Computed values

The neutral gallium vacancy (V_Ga) (next to 4 Fe and 6 Ga) in ZrFe5Ga7 (space group C2) (simulation box of 26 atoms) was studied in DFT-r2SCAN, where its mean outward shift of the defect site's first shell of neighbours equals -0.110 Å and its largest shift of a host atom equals 0.265 Å.
The (010) surface of Ca2Mg3Au2Ga (space group Cm) (10.9 Å film) was studied in DFT-PBEsol (remark: doubtful), where its density of states within about 0.2 eV of the Fermi level equals 0.566 states/eV per atom.
Within DFT-PBEsol, the (11-20) surface of Nb4Rh (space group R-3m) (9.1 Å film) is found to have a surface energy of 2.4 J/m2.
The (100) surface of SrIr2In2 (space group P4/nmm) (6.7 Å film) was studied in HSEsol, where its density of states within about 0.2 eV of the Fermi level equals 0.422 states/eV per atom.
Within DFT-PBEsol, Zr2AlC (space group Cmcm) is found to have a volume of 17 Å³/atom.
Ba4Ag2N (space group P21/m) was studied in DFT-PBEsol, where its volume equals 37 Å³/atom.
Within DFT (LDA), a (001) film of Ta3Mo4 (about 11 Å thick ({100} on the underlying cubic axes), with W for the outermost Mo) is found to have a density of states within about 0.2 eV of the Fermi level of 1.544 states/eV per atom.
Within DFT-PBEsol, a (10-10) surface slab of GdLa2O3 (about 9 Å thick, orientation given in the ordered crystal's axes, with lutetium in place of the outermost lanthanum) is found to have a density of states within about 0.2 eV of the Fermi level of 0.411 states/eV per atom, a spin polarisation near the Fermi level of -21.49 % and a largest spin moment on one atom of 6.732 μB.
Within DFT-r2SCAN, RbNa2AsCl6 (space group R-3) is found to have an energy of formation of -1.6 eV/atom.
Within rev-vdW-DF2, Sb2SSeTe (space group C2/m) is found to have a calculated band gap of 0.0 eV.
Within DFT-HSE06, Ba4Mg3Cd (space group Im-3m) is found to have a longitudinal speed of sound in a polycrystal of 3.016 km/s, a transverse speed of sound in a polycrystal of 1.869 km/s and an elastic Debye temperature of 177.2 K.
The neutral rhodium vacancy (V_Rh) in TaNbMoRh (space group F-43m) (32-atom cell, μi = μi(pure element)) was studied in OFR2 (remark: doubtful: it includes the strain energy of another functional's geometry), where its defect formation energy equals 2.8 eV.
Within MACE-MPA-0 (machine-learned potential), VCo3Ni4 (space group I4/mmm) is found to have a bulk modulus of 232 GPa.
LiAuHg4In2S8 (space group Pm) was studied in DFT-r2SCAN, where its hole mass (harmonic mean over directions) equals 2.344 m_e.
Within DFT-PBEsol, Al substituting for Zn (site 2 of 3) in Ca6Zn5Ga (space group C2/m) (1 in 15) is found to have a density of states within about 0.4 eV of the Fermi level of 0.590 states/eV per atom.
Within DFT-PBEsol, Ag2SiSSe2 (space group Cmc21) is found to have a calculated band gap of 0.6 eV.
Within DFT-PBEsol, a 2D slab of Ge8Se3STe4 (remark: doubtful) is found to have an ionization energy of 4.2 eV.
A neutral In-on-Y antisite in YInGeS4 (space group P21) (28-atom cell, from the pure elements) was studied in DFT-r2SCAN (remark: doubtful: it includes the strain energy of another functional's geometry), where its defect formation energy equals 4.6 eV.
The neutral tin vacancy (V_Sn) in SnGe6 (space group P-1) (simulation box of 28 atoms) was studied in DFT-r2SCAN, where its calculated gap between filled and empty levels equals 0.000 eV.
Within DFT-HSE06, Fr5BrClI3 (space group Cm) is found to have a density of 4.687 g/cm³, a mean distance to the nearest neighbour of 3.770 Å, a lattice constant a of 18.03 Å, a lattice constant b of 5.458 Å, a lattice constant c of 13.33 Å and a β of the conventional cell of 119.5 °.
Within DFT-PBEsol, CaSn2Se3 (space group C2/m) is found to have a calculated widest gap near the Fermi level of 0.343 eV and a calculated gap between filled and empty levels of 0.343 eV.
Pt substituting for W in hexagonal WSi2 (space group P6222) (1 in 9) was studied in MS-B86bl (remark: doubtful: it includes the strain energy of another functional's geometry), where its substitution energy equals 1.8 eV.
Within PET-OMat-S (machine-learned potential), LaFe2Si (space group R-3m) is found to have a lowest optical phonon at the zone centre (negative if imaginary) of 79.96 cm⁻¹.
The (100) surface of TiPt4 (space group Imma) (7.9 Å slab) was studied in DFT-PBEsol, where its work function equals 5.1 eV.